Simulation summary

Task: estimate the r²SCAN+rVV10 result for ferroelectric t-PbTiO₃(001) (P4mm) between (001)-oriented platinum plates with no voltage across them (thickness 17 cation planes, terminated by TiO₂, in-plane biaxial strain -2%, face-centered cubic platinum strained to match the ferroelectric, abrupt junctions, single-domain state) (remark: this method missed its lab check; includes any change in the interface's bonding).
Answer: change in electron barrier height on polarisation reversal (pointing away from the electrode minus towards it) -0.22 eV, electron barrier change ΔΦn upon switching, scaled to the thick-film limit (polarization away from the electrode minus toward it) -0.22 eV and effective screening length -0.009 Å

Q: What does HSE06 on r²SCAN geometries give for an H atom (neighbours Ga at 1.55 Å (which has 3 O); nearest O at 2.73 and 2.80 Å) at interstitial H (charge -1; as H on metal; nearest metals Ga at 1.6 Å, In at 2.9 Å, Zn at 2.9 Å, In at 3.1 Å and Zn at 3.1 Å) in amorphous InGaZnO4 of low density (4.75 g/cm³) (remark: such values missed their lab check, which had only other elements; a learned potential made the glass; the structure isn't a minimum in HSE06; usually not the lowest form at this charge; includes a lasting rearrangement of the glass)?
A: The ²H quadrupolar coupling constant (C_Q) is 0.080 MHz and the η (EFG) is 0.01.

Task: estimate the r²SCAN result for Mo in solid solution in TiSi₂ in Fddd (chemical-potential range limited by precipitation of the pure elements or by vacancies forming spontaneously, without other compounds as competing phases) (remark: not checked against measurements).
Answer: Q_int (equilibrium, Ti-rich, from the most stable site) 3.80 eV and Q_int (equilibrium, Si-rich, from the most stable site) 5.39 eV

Task: estimate the HSE06 result for a Si dangling bond (backed by three O) with added F near the interface of SiO2 on Si(001) (model 4) (3.8 Å deep in a-SiO₂, measured from interface 1) (remark: one site in one model; the site was built around H, so may be tight; a lower structure may be missing; not checked against measurements).
Answer: passivation reaction energy ΔEr (products minus reactants, F₂ molecules as the atom reservoir, EF at mid-gap of Si) -5.45 eV and ΔE_pass (from HF, 1/2 H₂ released, EF at Si midgap, negative if exothermic) -2.55 eV

Task: estimate the ωB97M-V//r²SCAN+rVV10 result for the reaction Hf(NMe2)3* + Cl* → Hf vacancy + HfCl(NMe2)3(g) at a top Hf atom (originally bonded to 4 O and 3 Cl) on Cl-terminated (1̄11) surface of monoclinic HfO₂ with 9.2 Cl atoms per nm² (lateral cell area of 1.31 nm²) (remark: not checked against measurements; includes the strain of a crowded layer; may include a rearrangement of the surface).
Answer: E_des(etch product) 1.54 eV

Task: estimate the HSE06 result for the vacancy–H complex (V_B–Hᵢ) in h-BN in P6₃/mmc (at the measured lattice, charge 0, spin 1, about C2v symmetry, nucleus: H with 1 N at 1.02 Å, part of the defect, 1.96 Å from the atom with the most spin).
Answer: eigenvalue of A(¹H) closest to zero -8.21 MHz, intermediate-magnitude principal value of the ¹H hyperfine tensor 11.7 MHz and largest-magnitude principal value of the ¹H hyperfine tensor -27.9 MHz

Q: What does RPBE give for a single Mo adatom on 1.5% biaxially tensile-strained Ru(0001) (remark: the same calculation in r2SCAN+rVV10 missed its lab check on metal adatoms)?
A: The E_ads (vs. isolated atom, negative = bound) is -4.902 eV.

Task: estimate the HSE06 result for the In–vacancy complex (In_Zn–V_Zn) in B4 ZnO (charge +1, spin 1, about Cs symmetry, nucleus: O with 3 Zn at 1.91 to 1.94 Å, 3.56 Å from the atom with the most spin).
Answer: local p-channel spin population (PAW-sphere projection) 0.021 electrons

Task: estimate the PBEsol ΔSCF on r²SCAN+rVV10 geometries result for an N atom (in a molecule with no bond to the surface; bonded to C and N; accepting an H bond from O) of intact adsorbed 1,2,4-triazole on hydroxylated α-cristobalite SiO₂(101) (single silanols, 4.9 OH/nm²) (θ = 0.61 nm⁻²) (remark: not checked against measurements).
Answer: core-level N 1s binding-energy shift (relative to N bonded to C and N in gaseous triazole) 0.33 eV

Q: What does HSE06 give for an O vacancy binding two H atoms in amorphous Ga-Zn-O (Ga:Zn = 2:1) (mean across sites, EF at CBM, reservoirs ½O₂ and ½H₂) (remark: a learned potential made the glass; not checked against measurements)?
A: The ΔEf (charge +2) is 4.27 eV and the ΔEf (charge 0) is 4.14 eV.

Task: estimate the PBE0-D3(BJ) result for gaseous GeCl4(NH3).
Answer: electric dipole moment 5.63 D, ε_HOMO -8.53 eV, calculated ε_LUMO − ε_HOMO 6.16 eV, vibrational zero-point energy 117.9 kJ mol⁻¹, S⦵(298 K) 404 J/(mol K) and ω of the strongest IR band (harmonic) 1209 cm^-1

Q: What does HSE06 + transition-state theory with a kT/h prefactor give for a C dangling bond back-bonded to three Si atoms near the Al₂O₃/4H-SiC(0001) interface (1.0 Å into the 4H-SiC from interface 2, the C face, (000-1), of 4H-SiC against Al2O3, total charge +1, reaction: among the atoms of C-H + H in a bond of the channel, a step that breaks C-Si, C-H and Si-H and forms C-H, C-Si and O-Al) (remark: one path at one site in one model; a more direct path may be much lower; this method missed its lab check)?
A: The base-10 logarithm of the zero-point-corrected forward rate in s⁻¹ at 125 °C is 1.0, the base-10 logarithm of the zero-point-corrected forward rate in s⁻¹ at 400 °C is 6.1, the log10(k_rev/s⁻¹) with zero-point energy correction at 125 °C is 6.7 and the log10(k_rev/s⁻¹) with zero-point energy correction at 400 °C is 9.5.